Simulation summary

At the r2SCAN+U+rVV10 level, I6InPbTi (P1, triclinic) shows a minimum Ti–I interatomic distance of 2.77 Å, a minimum Pb–I interatomic distance of 3.15 Å and a minimum In–I interatomic distance of 3.34 Å. At the DFT (r2SCAN) level, SrAu8Bi3 (R3m) shows a shortest Au–Au bond length of 2.83 Å, a minimum Au–Bi interatomic distance of 3.20 Å, a shortest Bi–Bi bond length of 3.30 Å and a minimum Sr–Au interatomic distance of 3.31 Å. At the DFT (r2SCAN) level, AgCo4Hf (F-43m, cubic) shows a shortest Co–Co bond length of 2.40 Å, a minimum Co–Ag interatomic distance of 2.83 Å and a minimum Hf–Co interatomic distance of 2.83 Å. According to DFT (r2SCAN), AuPt3 (R-3m, rhombohedral) has a shortest Au–Au bond length of 2.80 Å and a shortest Pt–Pt bond length of 2.80 Å. According to r2SCAN+rVV10, CoPd3Se8 (C2/m) has a minimum Co–Se interatomic distance of 2.38 Å and a minimum Pd–Se interatomic distance of 2.50 Å. According to DFT (r2SCAN), BiSF (P63mc) has a minimum Bi–F interatomic distance of 2.46 Å and a minimum Bi–S interatomic distance of 2.75 Å. According to r2SCAN+rVV10, cesium cyclopentadienide (Pnma, orthorhombic) has a minimum C–H interatomic distance of 1.08 Å and a minimum Cs–C interatomic distance of 3.29 Å. At the DFT (r2SCAN) level, AgMn4Se8Zn (F-43m, cubic) shows a minimum Zn–Se interatomic distance of 2.47 Å, a minimum Ag–Se interatomic distance of 2.54 Å and a minimum Mn–Se interatomic distance of 2.54 Å. At the r2SCAN+U level, Ga4LiO8V (C2/m, monoclinic) shows a minimum Ga–O interatomic distance of 1.86 Å, a minimum V–O interatomic distance of 1.98 Å and a minimum Li–O interatomic distance of 2.05 Å. According to r2SCAN+U, Mn5O16Pb3V2 (P-3m1, trigonal) has a minimum V–O interatomic distance of 1.66 Å, a minimum Mn–O interatomic distance of 1.91 Å and a minimum Pb–O interatomic distance of 2.50 Å. According to DFT (r2SCAN), La2NiAs2 (P63/mmc) has a minimum Ni–As interatomic distance of 2.45 Å and a minimum La–As interatomic distance of 3.06 Å. According to DFT (r2SCAN), GaHfZn2Zr (Amm2, orthorhombic) has a shortest Zn–Zn bond length of 2.48 Å, a minimum Zn–Ga interatomic distance of 2.61 Å, a minimum Hf–Zn interatomic distance of 2.84 Å and a minimum Zr–Zn interatomic distance of 2.85 Å. According to r2SCAN+rVV10, CuC10N2H6I4Br2 (P-1, triclinic) has a minimum C–H interatomic distance of 1.08 Å, a minimum C–N interatomic distance of 1.33 Å, a shortest C–C bond length of 1.38 Å, a minimum Cu–N interatomic distance of 1.95 Å, a minimum C–I interatomic distance of 2.09 Å and a minimum Cu–Br interatomic distance of 2.48 Å. According to DFT (r2SCAN), BiCa2NdO6 (R3, rhombohedral) has a minimum Bi–O interatomic distance of 2.11 Å, a minimum Nd–O interatomic distance of 2.29 Å and a minimum Ca–O interatomic distance of 2.30 Å. According to DFT (r2SCAN), Ag2Ga5Zn (C2/m, monoclinic) has a minimum Ag–Ga interatomic distance of 2.72 Å, a shortest Ga–Ga bond length of 2.72 Å and a minimum Zn–Ga interatomic distance of 2.72 Å. According to r2SCAN+rVV10, CsLiThBr6 (P-31c) has a minimum Li–Br interatomic distance of 2.75 Å, a minimum Th–Br interatomic distance of 2.84 Å and a minimum Cs–Br interatomic distance of 3.57 Å.